Calculated properties

When interstitial H in amorphous In-Mg-O with an In/Mg atomic ratio of 5/1 (sample average) is calculated with HSE06 (relaxed in HSE06) (remark: a learned potential made the glass; the activation energy is too high, to judge by measurements on In-Ga-Zn oxides), the activation energy for long-range migration out of the deepest trap site, charge +1 is 1.30 eV.
We ran HSE06-D3(BJ)//r2SCAN+rVV10 on the reaction O-H* + SiH2Cl2 → O-SiH2Cl* + HCl (first ligand exchange) on hydroxylated monoclinic ZrO2(-111), with 4.5 bridging OH per nm² (1.33 nm² cell) (remark: r2SCAN+rVV10 missed its lab check on barriers; a higher saddle may lie on the way; the saddle covers only part of the step) and found that its surface reaction barrier from the adsorbed reactant, E<sub>act</sub> is 0.70 eV, its TS energy vs. separated reactants is -1.48 eV and its energetic span δE, max(E<sub>j</sub> − E<sub>i</sub>) with state j after state i, desorption included is 1.61 eV.
We ran HSE06-D3(BJ)//r2SCAN+rVV10 on the etch step (*Si)3Si(OH) + H2O(g) + H2O(g) → (*Si)2Si(OH)2 + *SiH + H2O(g) (H2O breaking the Si-Si back bond, with a second H2O as the proton's relay) on OH-Si(111) (every atop Si site bearing one OH) (in-plane cell area of 1.15 nm²) (remark: its k-points omit Γ, so the gap may be too wide) and found that its calculated band gap of the thin slab before the reaction step, including surface states is 1.74 eV, its energy of the highest occupied state of the initial slab, referenced to vacuum is -4.91 eV, its lowest unoccupied level of the slab relative to the vacuum level before reaction is -3.17 eV, its calculated band gap E<sub>g</sub> of the thin slab after reaction (surface states included, any gas-phase product removed) is 1.72 eV, its highest occupied orbital energy ε<sub>HOMO</sub> of the slab relative to E<sub>vac</sub> (post-step, any volatile product removed) is -5.15 eV and its E<sub>LUMO</sub> of the reacted slab (E<sub>vac</sub> = 0, any gas product removed) is -3.43 eV.
We ran RPA on r2SCAN's orbitals on interstitial Al in amorphous MgAl<sub>2</sub>O<sub>4</sub> (q = +3 e, averaged over the simulation cells) (remark: not checked against measurements; a learned potential made the glass; a lower path may be missing; from 1 of 2 cells) and found that its Δ(migration barrier) vs r2SCAN, 10 Å from the lowest-energy site is 0.01 eV.
When gaseous TeH(NHtBu) (name: (tert-butylamido)hydridotellurium) is calculated with binary-encounter-Bethe (BEB) theory on Hartree-Fock orbitals with an ωB97M-V threshold (remark: this method missed its lab check), the peak total electron-impact ionisation cross-section is 18.0 Å².
We ran PBEsol at r2SCAN's lattice on the Zr<sub>Al</sub>–H<sub>i</sub> center in wurtzite AlN (charge 0, Cs symmetry, local vibrational mode: the highest of 3, mainly a stretch of Zr-H) and found that its harmonic frequency is 1791 cm-1.
When Al-for-W substitution at the (103)[010] symmetric tilt grain boundary in WSi<sub>2</sub> with the C11b structure (one segregated atom for every 1.00 nm² of boundary) is calculated with DFT (PBEsol) (remark: not checked against measurements), the E<sub>seg</sub> at the most stable segregation site, relative to a substitutional site in bulk WSi<sub>2</sub> (negative if bound) is -0.88 eV.
When an N atom (in C16H41N4Ta; bonded to 2 C and Ta) of reacted Ta(NtBu)(NEt2)3 (turned into C16H41N4Ta (with H2 from the slab, on O)) on amorphous Al<sub>2</sub>O<sub>3</sub> surface at a coverage of 7.2 OH per nm² (surface coverage 0.45 nm⁻²) is calculated with PBEsol ΔSCF on r2SCAN+rVV10 geometries (remark: not checked against measurements; one small patch, and a learned potential made the glass; the surface is metastable, as it has a lower form; other products may be lower), the ΔBE N 1s (ref. N bonded to 2 C and Ta in gaseous Ta(NtBu)(NEt2)3) is 0.72 eV.
When a Ga atom (bonded to 5 O; to 6 O without the defect; 3.96 Å from the defect) at an O vacancy (charge 0; the missing O was bonded to 2 Ga and 1 Zn; nearest metals Zn at 1.6 Å, Ga at 1.7 Å, Ga at 1.7 Å, Ga at 3.2 Å and Ga at 3.7 Å) in a-GaZnO (Ga:Zn = 5:1) is calculated with LAK on r2SCAN geometries (remark: such values missed their lab check; a learned potential made the glass), the ⁷¹Ga quadrupolar coupling constant C_Q is -20.4 MHz.
We ran HSE06 on r2SCAN geometries on an O atom (bonded to 1 In and 2 Ga; 2.70 Å from the defect) at an O vacancy holding two H (charge +2; as one H on metal and a hydroxyl; the missing O was bonded to 2 In and 2 Ga; nearest metals Ga at 1.7 Å, In at 2.3 Å, In at 2.4 Å, Ga at 2.6 Å and In at 3.5 Å) in amorphous In-Ga-Zn oxide (In:Ga:Zn = 3:2:1) (remark: such values missed their lab check; a learned potential made the glass) and found that its C_Q (e²qQ/h) of ¹⁷O is 4.39 MHz.
When the etch step (*O)3SiF + HF(g) + HF(g) → (*O)2SiF2 + *OH + HF(g) (HF breaking the Si-O back bond, with a second HF as the proton's relay; once the site has reacted with 1 HF) on bare α-quartz SiO2(0001), closed by siloxane bridges (1.44 nm² cell) is calculated with rev-vdW-DF2//r2SCAN+rVV10 (remark: r2SCAN+rVV10 missed its lab check on barriers; a better way to the gas may need less), the maximum energy increase from any state to any later state along the reaction path, counting desorption is 0.86 eV.
When CH* → C* + H* on N-precovered Ir(111) (3.9 N atoms/nm²) (A = 1.03 nm²) is calculated with RPBE//rev-vdW-DF2 (remark: not checked against measurements), the reaction energy at infinite separation of the adsorbed species is 0.80 eV.